RhAl (CsCl prototype), Σ3 (112)[11̄0] symmetric tilt grain boundary, P on Al site, replacing the least crowded aluminum atom, one solute atom for every 0.87 nm² by r2SCAN (remark: not checked against measurements) → ΔE_seg from a substitutional site in bulk RhAl (negative = attractive) -0.58 eV